Crystal	Space group	Case	Method	Remark	Result
unimolecular gas-phase decomposition of Cr(CO)5(NH3) to Cr(CO)5 + NH3	-	-	r²SCAN-D4//ωB97X-D3(BJ)	not checked against measurements	bond dissociation energy at 0 K 1.29 eV
amorphous Ga-Zn oxide (Ga:Zn = 1:2)	-	O atom (bonded to 2 Ga and 2 Zn; 3.26 Å from the defect) at interstitial H (charge -1; as a hydroxyl; nearest metals Ga at 2.4 Å, Ga at 2.6 Å, Zn at 2.6 Å, Zn at 2.8 Å and Zn at 3.0 Å)	r²SCAN	not checked against measurements; a learned potential made the glass; metals trap two of the electrons, and in HSE06 such forms are almost never as stable as charge +1; without the cell's charged background, about 0.2 eV higher per unit of positive charge; with the core hole its sign may differ	initial-state O 1s binding-energy shift (relative to its element's mean in the defect-free film) 0.12 eV; initial-state O 1s binding-energy shift (relative to the same atom without the defect) 0.05 eV
Nb–O bond cleavage in NbO(OH)2-ONbO(OH)2 (a cluster model of Nb2O5) by OH⁻ in aqueous solution	-	with 3 extra water molecules treated explicitly, 1 mol L⁻¹ etchant, via hydrolysis	PBE0-D3(BJ)/SMD//B3LYP-D4	this method missed its lab check; includes the metal's uptake of water; the metal may hold too few waters; forms with a further bridge, which can be much lower, were left out	Gibbs energy of the product complex relative to the separated reactants (25 °C) -37.5 kJ/mol
wurtzite gallium nitride	-	defect pair of a substitutional Fe impurity at the Ga site and a substitutional Cd impurity at the Ga site, charge 0, spin 2, about C1 symmetry, nucleus: Ga with 4 N at 1.93 to 1.97 Å, 3.19 Å from the atom with the most spin	PBEsol on HSE06 geometries	the isotropic part lacks core polarization	isotropic ⁶⁹Ga hyperfine coupling a 14.6 MHz; axial ⁶⁹Ga hyperfine coupling b (A∥ = a + 2b) 1.62 MHz
cubic boron arsenide	F-43m, #216	As monovacancy, defect charge of +1	r²SCAN	such values missed their lab check, which had only other elements; metastable, as the same atoms form a lower defect; the neighbour's shift is probably too high; one k-point can split like atoms by about 0.3 eV	initial-state B 1s binding-energy shift from the perfect crystal (mean over 3 atoms 2.2 Å from the defect's centre, the lower in value of 2 sorts there) 0.81 eV
fluorinated rutile SnO2(110), with 9.3 F per nm²	-	reaction Sn(OCH3)3* + F* + CH3OH(g) → Sn(OCH3)4* + HF(g) at a top Sn atom (originally bonded to 5 O and 1 F), 1.29 nm² cell	RPBE//r²SCAN+rVV10	not checked against measurements; a state may be metastable; sensitive to the slab's thickness	reaction energy of the ligand's uptake 0.65 eV
bilayer of GaSe-type Ga2SeTe (Se-Ga-Ga-Te from the bottom) on ZrSe2 sliding from AbC AbbA to AbC BccB stacking	-	stacking notation starts at the bottom, capitals mark anions, common in-plane lattice imposed on the layers	HSE06-D3(BJ) on r²SCAN+rVV10 geometries	not checked against measurements	change in the electrostatic potential step (vacuum above minus below) -13.2 mV; switchable 2D polarization (half the magnitude of the change in the vertical dipole per area) 0.058 pC/m
Ru(0001), with a quarter layer of O in hcp hollows (2×2)	-	surface O atom (bonded to 3 Ru, and to Si of the adsorbate; 0.1 Å above the adsorbate-free surface's top heavy atom) beside intact adsorbed SiI4, coverage 0.99 per nm²	r²SCAN on r²SCAN+rVV10 geometries	at best metastable, as a reacted form is lower	Bader charge of O (ground state) -1.34 e; Bader charge of O (with the core hole, counting its charge) -0.90 e
β-Ga2O3	C2/m	Li on Ga's site next to S on O's site, charge +1, spin 1/2, on the Ga site with 4 O at a mean 1.84 Å and the O site with 3 Ga at a mean 1.91 Å, about C1 symmetry, nucleus: Ga with 5 O at 1.93 to 2.07 Å and 1 S at 2.38 Å, 2.38 Å from the atom with the most spin	HSE	this charge is never the stable one; the sign means little, as η is near 1	quadrupole coupling eQVzz/h of ⁶⁹Ga 8.78 MHz; field-gradient asymmetry η 0.97
rhombohedral bismuth selenide	R-3m, #166	substitutional O impurity at the Se site, 6c site, 3-fold coordinated by bismuth, average site–Bi distance 2.85 Å	r²SCAN+rVV10 with HSE06 band edges	a lower state may be missing; this method missed its lab check	only stable charge 0.00 e
hydroxylated (-111) surface of monoclinic HfO2 with 2.3 terminal and 2.3 bridging OH groups per nm²	-	C atom (bonded to 3 H and C; one of 3 alike) of intact adsorbed (2,4-dimethylpentadienyl)(ethylcyclopentadienyl)ruthenium, surface coverage 0.76 nm⁻²	r²SCAN ΔSCF on r²SCAN+rVV10 geometries	not checked against measurements	core-level C 1s binding-energy shift (relative to C bonded to 3 H and C in gaseous Ru(EtCp)(dmpd), C-C 1.50 Å) -0.25 eV; initial-state part of the C 1s shift (relative to C bonded to 3 H and C in gaseous Ru(EtCp)(dmpd), C-C 1.50 Å) 0.70 eV; final-state (screening) part of the C 1s shift (relative to C bonded to 3 H and C in gaseous Ru(EtCp)(dmpd), C-C 1.50 Å) -0.95 eV
a single Ge adatom on TiN(111), with a full layer of NH in the places of the next N	-	-	r²SCAN+rVV10	this method missed its lab check on barriers; an idealized termination	hopping diffusion barrier in the easiest direction 0.627 eV
reaction CuI* → Cu* + I* on Al-terminated θ-CuAl2(001) precovered with 6.2 C2H5 per nm²	-	1.46 nm² of surface per periodic cell	harmonic transition-state theory on optB88-vdW//rev-vdW-DF2	the same calculation in rev-vdW-DF2 missed its lab check on clean surfaces' barriers; the surface itself rearranges; the layer rearranges into a higher form than its reference, and a lower one may exist; the layer has a lower arrangement that the search missed; the barrier may be too high, as the path starts above the reactants' lowest state; the saddle has no imaginary mode on a rigid slab	log10 of the forward rate constant in s⁻¹ (200 °C) 4.9; log10 of the forward rate constant in s⁻¹ (300 °C) 6.2; log10 of the forward rate constant in s⁻¹ (400 °C) 7.0
reaction of Ta(CH3O)2I3 with CH3OH to form Ta(CH3O)3I2 and HI in the gas phase	-	-	PBE0-D3(BJ)//ωB97X-D3(BJ)	the same calculation in ωB97M-V missed its lab check on transition metals' reaction enthalpies	reaction enthalpy at 298 K -13.0 kJ/mol
4H-silicon carbide	-	substitutional Y impurity at the Si site, 4H, Si(k) site, neutral charge state, 1 unpaired electron, defect concentration 1 × 10²⁰ cm⁻³	HSE06 (partly with r²SCAN force constants) + T-matrix and Boltzmann transport	the same calculation in r2SCAN missed its lab check; leaves out scattering by the defect's spin or reorientation; rough, as its electronic state depends on the k-points	lattice thermal conductivity at 300 K (perpendicular to c) 149 W/(m K); lattice thermal conductivity at 300 K (along c) 134 W/(m K)
the aqueous equilibrium [Ce(H2O)8]³⁺ + NO2⁻ ⇌ [Ce(NO2)(H2O)7]²⁺ + H2O	-	ligand, in any protonation state: nitrite	LC-ωPBE-D3(BJ)/SMD//B3LYP-D4 with no outer waters	the same calculation in ωB97M-V/SMD missed its lab check; the method's mean absolute error on like measurements is 10.4 log units	log10 of the binding constant at 25 °C 5.1